First-principles data

Task: estimate the DFT (r2SCAN) result for TiCo (Pm-3m, #221) (biaxially strained by -1.5% in the (001) plane).
Answer: magnetic moment 0.44 μ_B/atom

Task: estimate the PW91 result for Fe3In2 (R-3m).
Answer: magnetic moment 1.25 μ_B/atom

Task: estimate the LAK result for RuFe (Pm-3m).
Answer: magnetic moment 2.00 μ_B/atom

Task: estimate the DFT (PBE) result for Cu4AlVO8 (P2/m, #10).
Answer: magnetic moment 0.00 μ_B/atom